First-principles data

intergranular diffusion of Ti along the Σ9 (114)[1-10] symmetric tilt boundary in bcc Mo by r²SCAN (remark: this method missed its lab check) -> segregation energy from the Mo lattice interior, most stable bulk site as reference (negative = stable segregation) -0.25 eV